First-principles data

According to PBEsol+DMFT, Nb on the Ta site (site 2 of 2) in 6R-TaS2 (1 in every 8 substituted) has a largest lasting magnetic moment of any d shell in the paramagnetic regime of 0.254 Bohr magnetons and a maximum equal-time d-shell moment of 1.707 Bohr magnetons.
At the r2SCAN meta-GGA level, a neutral vacancy on the Si sublattice (site 4 of 9) in monoclinic Sn7Si9 [Cm, no. 8] (48-site supercell) shows a displacement d_max of the most displaced host atom of 2.116 Å.
At the PET-OMAD-S (machine-learned potential) level, orthorhombic Mg6Pd5Sn [Immm, no. 71] (remark: doubtful: it relaxed to a cell whose proportions differ from the given one's by over 8%; without LO-TO splitting) shows a highest-frequency Γ mode without LO–TO splitting of 301 1/cm.
At the HISS level, Sn on the Si site in a sheet of SiTe2 (1 in every 8 substituted) shows a calculated maximum bandgap in the neighbourhood of the Fermi energy of 2.219 eV and a calculated electronic gap between occupied and empty levels of 2.219 eV.
At the r2SCAN meta-GGA level, the (010) surface of BaAg5Ga2 [Immm] (3.8 Å film) shows an electronic DOS in a window of about ±0.2 eV centered on the Fermi energy of 0.413 states/eV per atom.
According to r2SCAN meta-GGA, YTlSeTe [P-6m2] has a harmonic average of the effective mass of holes over crystal directions of 0.270 mₑ.
According to r²SCAN+rVV10, an ultrathin sheet of Cu2CrS4 has an E_vac − E_VBM of 5.57 eV.
According to HSE06 hybrid DFT, neutral interstitial Te in rhombohedral Pt2Te3 [R-3c, no. 167] (30-site supercell) has an electronic DOS in a window of about ±0.4 eV centered on the Fermi energy of 0.434 states/eV per atom.